DFT results

| Compound | Case | Method | Remark | Theoretical HOMO–LUMO gap of the product cell at Γ [eV] |
|---|---|---|---|---|
| hydrogenated amorphous SiCN with 39 atomic percent hydrogen (simulated as Si₃₆N₂₂C₂₈H₅₄) | reaction Si-N + H2S → Si-SH + H-N of one molecule with one Si-N bond, one site chosen for a low TS, d(Si–N) = 1.77 Å, neighbors: 2 N + 2 C (attacked Si), 1 H + 2 Si (leaving N), angles to the bond at N = 116°, 118° | PBE0-D3(BJ) on r2SCAN+rVV10 geometries | the glass is a bond-switching model; the attacked bond doesn't fully break | 5.53 |